Computed values

crystal & system & functional & remark & result \\
\hline
sublimation Cu2(C14H25N2O)2(s) → Cu2(C14H25N2O)2(g) (C14H25N2O has SMILES COC(=NC1CCCCC1)[N-]C1CCCCC1) & molecular crystal, space group P21/c, Z = 2 in the primitive cell & PBE0-D4//rev-vdW-DF2 & the same calculation in rev-vdW-DF2 missed its lab check on differences between like compounds & ΔE_sub (static, no vibrations) 179.6 kJ mol⁻¹; heat of sublimation at 298 K 176.6 kJ mol⁻¹; dispersion component (D4) of the static energy of sublimation 211.4 kJ mol⁻¹ \\
solid Sn(C10H22Se2)Cl4 (C10H22Se2 has SMILES CCCC[Se]CC[Se]CCCC) & molecular crystal, space group C2/c, Z = 2 in the primitive cell & rev-vdW-DF2 & this method missed its lab check on differences between like compounds; this functional's sublimation energies depend on the pseudopotentials & ΔE_sub (static, no vibrations) 185.8 kJ mol⁻¹; heat of sublimation at 298 K 181.5 kJ mol⁻¹; crystal dissociation energy into unrelaxed monomers 198.1 kJ mol⁻¹; energy change on relaxing an isolated molecule from its crystal geometry -12.4 kJ mol⁻¹ \\
the sublimation 1/2 Al2I6(s) → AlI3(g) & molecular crystal, space group P21/c, 2 formula units per primitive cell & r²SCAN-D4//rev-vdW-DF2 & the same calculation in rev-vdW-DF2 missed its lab check on differences between like compounds & ΔE_sub (static, no vibrations) 98.7 kJ mol⁻¹; heat of sublimation at 298 K 93.9 kJ mol⁻¹ \\
solid Ru(C9H12)(C10H8) (C9H12 has SMILES C1=CC2CC=CC(C1)C2, C10H8 has SMILES c1ccc2ccccc2c1) & molecular crystal, space group P-1, Z = 2 in the primitive cell & rev-vdW-DF2 & this method missed its lab check on differences between like compounds; this functional's sublimation energies depend on the pseudopotentials & ΔE_sub (static, no vibrations) 122.2 kJ mol⁻¹; heat of sublimation at 298 K 117.4 kJ mol⁻¹; crystal dissociation energy into unrelaxed monomers 123.8 kJ mol⁻¹; energy change on relaxing an isolated molecule from its crystal geometry -1.6 kJ mol⁻¹ \\